r2SCAN on r2SCAN+rVV10 geometries run on clean Cu(111) surface, surface Cu atom (bonded to 9 Cu, and to C of the adsorbate; 0.1 Å above the adsorbate-free surface's top heavy atom) beside intact adsorbed hexafluoroacetylacetone (enol), coverage 1.14 per nm² finished: atoms-in-molecules (AIM) charge on Cu in the ground state = 0.10 e, Cu Bader charge (core-hole state, incl. hole charge) = 0.59 e